DFT results

Calculations on the (100) facet of Mn4RhCo3 (I4/mmm) (10.1 Å slab) with BEEF-vdW yield a work function φ of 4.7 eV.

With rMGGAC, we obtain for a film with its surfaces parallel to the (100) planes of LaRhPdSbAs (≈9-Å-thick layer with the outermost Rh substituted by Ir, indices in the ordered crystal's lattice basis) a work function φ of 4.1 eV.

With vdW-DF2, we obtain for the (010) facet of CaAu3Sn3 (P2_1/m) (9.4 Å slab) a work function φ of 4.4 eV.

With DFT (PBEsol), we obtain for the (11-20) surface of Pd2Ni2AgIn5 (P3m1) (4.4 Å film) a work function φ of 4.4 eV.

With HSE12s, we obtain for a film with its surfaces parallel to the (001) planes of Sc3GeS2 (t_film ≈ 11 Å, surface ∥ parent {110}_cubic) a work function φ of 2.5 eV.

Calculations on the (110) facet of MgTaRuIr (F-43m) (19.8 Å slab) with DFT (LDA) yield a work function φ of 4.7 eV.

With DFT (PBEsol), we obtain for the (100) facet of AgCu (P4/nmm) (5.7 Å slab) (remark: doubtful) a work function φ of 4.4 eV.

Calculations on a film with its surfaces parallel to the (11-20) planes of SrMgZn2Ge2 (≈9-Å-thick layer with the outermost Zn substituted by Cd, indices in the ordered crystal's lattice basis) with DFT (r2SCAN) (remark: doubtful) yield a work function φ of 3.4 eV.

Calculations on the (10-10) facet of NiAs-type CoS (P6_3/mmc) (5.7 Å slab) with DFT (LDA) yield a work function φ of 5.5 eV. As measured, CoS (P63/mmc) has a work function of 4.21 eV (powder, UPS).

With MS-PBEl, we obtain for the (100) facet of YFe4As2 (P4_2/mnm) (10.7 Å slab) (remark: doubtful) a work function φ of 4.4 eV.

With vdW-DF, we obtain for the (101) facet of CaCoSb2 (P4/nmm) (7.8 Å slab) (remark: doubtful) a work function φ of 4.1 eV.

With DFT (r2SCAN), we obtain for the (010) surface of Ti4Fe2As3 (Amm2) (11.1 Å film) (remark: doubtful) a work function φ of 3.8 eV.

With DFT (r2SCAN), we obtain for the (001) surface of YRu4P2 (P42/mnm) (5.6 Å film) a work function φ of 4.3 eV.

Calculations on the (10-10) facet of La6RhSn2 (P-62m) (7.3 Å slab) with r²SCAN+D3(BJ)-ATM+SOC yield a work function φ of 2.6 eV.

With MGGAC, we obtain for the (100) facet of SrNiSi3 (I4mm) (6.2 Å slab) a work function φ of 3.9 eV.

Calculations on the (10-10) facet of Zr3CuAl3Si2 (P-62m) (5.8 Å slab) with TASK yield a work function φ of 3.0 eV.

With hybrid DFT (HSE06), we obtain for the (100) surface of Ni4GeSi3 (Pmn21) (8.3 Å film) a work function φ of 4.8 eV.

Calculations on the (110) facet of VPd2Au2 (I4/mmm) (5.9 Å slab) with r²SCAN+SOC yield a work function φ of 4.9 eV.

Calculations on the (11-20) surface of Mg4Rh2SnGe (P-6m2) (8.8 Å film) with hybrid DFT (HSE06) yield a work function φ of 4.2 eV.

Calculations on the (001) surface of Rh (Fm-3m) (9.4 Å film) with DFT (r2SCAN) yield a work function φ of 5.1 eV. When Rh (Fm-3m) is measured, the work function is 4.98 eV (thermionic).

Calculations on the (10-11) facet of Pt6Zn8Al (R-3) (11.7 Å slab) with r²SCAN+rVV10 yield a work function φ of 4.6 eV.

With TM, we obtain for the (10-11) facet of V2S3 (R-3c) (4.6 Å slab) a work function φ of 5.0 eV.

With DFT (PBEsol), we obtain for the (100) facet of Mg2LaSnGe (I4mm) (8.8 Å slab) a work function φ of 3.7 eV.

With hybrid DFT (HSE06), we obtain for the (10-11) facet of LaY4Al2 (R-3m) (4.5 Å slab) a work function φ of 3.2 eV.